{"formula": "rhombohedral H₄PbNCl₃", "sg": "#146", "case": "at 12 GPa", "xc": "DFT (r2SCAN)", "density [g/cm^3]": 4.337, "⟨dNN⟩ [Å]": 1.628, "minimum first-shell distance around N [Å]": 1.029, "longest center-to-vertex distance in the N coordination polyhedron [Å]": 1.030, "dilatation ΔV/V [%]": -27.92}
{"formula": "tetragonal Ti₂Ba₃O₆", "sg": "#139", "xc": "hybrid DFT (HSE06)", "heat of formation [eV/atom]": -2.91}
{"formula": "orthorhombic Nb₂TiC₂", "sg": "#71", "xc": "hybrid DFT (HSE06)", "volume per atom [Å3/atom]": 12.7}
{"formula": "rhombohedral NiAlF₆", "sg": "#148", "case": "on the lattice of CrNiF6", "xc": "DFT (r2SCAN)", "lowest optical phonon frequency at Γ (imaginary shown as negative) [cm⁻¹]": 130.8}
{"formula": "NiAs-type SnPt", "case": "-1.5% biaxial strain in the (0001) plane", "xc": "HISS", "near-Fermi-level density of states (DOS, window half-width ≈ 0.2 eV) [states/eV per atom]": 0.279, "average Fermi velocity [10⁵ m/s]": 13.32, "strain-induced change in total energy [meV per atom]": 8.207, "half-trace of the in-plane stress tensor (compression negative) [GPa]": -4.233}
{"formula": "GaAl3N4", "sg": "P-43m", "case": "at 10 GPa", "xc": "DFT (r2SCAN)", "lowest optical phonon frequency at Γ (imaginary shown as negative) [cm⁻¹]": 259.1, "average lattice thermal conductivity at 300 K [W m-1 K-1]": 162.8, "direction-averaged lattice contribution to the thermal conductivity at 300 K with every element isotopically pure [W m-1 K-1]": 173.3}
{"formula": "monoclinic ordered W₀.₅Mo₀.₅Al", "sg": "#6", "xc": "hybrid DFT (HSE06)", "near-Fermi-level density of states (DOS, window half-width ≈ 0.2 eV) [states/eV per atom]": 0.404}
{"formula": "monoclinic BiAl₂Ga₂Sb₃", "sg": "#5", "xc": "PET-MAD-S 1.6 (machine-learned potential)", "volume per atom [Å3/atom]": 29.9}
{"formula": "Zr3RuAl3Sn2", "sg": "P-62m", "xc": "DFT (PBEsol)", "lowest optical phonon frequency at Γ (imaginary shown as negative) [cm⁻¹]": 98.36, "phonon resistivity ρph perpendicular to c at T = 300 K [μΩ-cm]": 82.61, "phonon-limited resistivity along the c axis at 300 K [μΩ-cm]": 89.00, "electron-phonon coupling constant λ": 0.585, "electron mean free path λ (300 K) [nm]": 2.864}
{"formula": "trigonal GaKPH", "sg": "#156", "xc": "PET-MAD-S 1.6 (machine-learned potential)", "remark": "without LO-TO splitting", "highest optical phonon frequency at Γ [cm⁻¹]": 1596}
{"formula": "rhombohedral Ga₄BAs₄Sb", "sg": "#160", "xc": "hybrid DFT (HSE06)", "calculated VBM–CBM gap [eV]": 0.00}
{"formula": "TiGe", "sg": "Cmcm", "case": "on the lattice of ZrGe", "xc": "DFT (r2SCAN)", "remark": "without LO-TO splitting", "highest optical phonon frequency at Γ [cm⁻¹]": 243}